Simulation summary

[MS2] HfZrVN3 in P-3m1, P-3m1 order with 33% unlike pairs (remark: doubtful: it includes the strain energy of another functional's geometry): total-energy difference E − E(ordered P3m1) = 0.324 meV per atom
[LDA] trigonal Au₃In₄Sn₂ in P-3m1, P-3m1 chemical order, 33% hetero-pairs (remark: doubtful: it includes the strain energy of another functional's geometry): total-energy difference E − E(ordered P3m1) = 0.874 meV per atom
[PET-OMAD-S+D3(BJ) (machine-learned potential)] hexagonal W₂SSe₃ in P-6m2, P-6m2 chemical order, 20% hetero-pairs: total-energy difference E − E(ordered P3m1) = 0.312 meV per atom
[MACE-MPA-0+D3(BJ) (machine-learned potential)] trigonal Mo₂S₃Se in P-3m1, P-3m1 chemical order, 20% hetero-pairs: total-energy difference E − E(ordered P3m1) = 0.307 meV per atom